DFT results

## hexagonal Hf3C2Sb [P63/mmc], +1.5% biaxial strain in the (0001) plane, other dimensions held
r²SCAN results
density of states within about 0.4 eV of the Fermi level: 0.343 states/eV per atom
mean in-plane stress, positive in tension: 5.843 GPa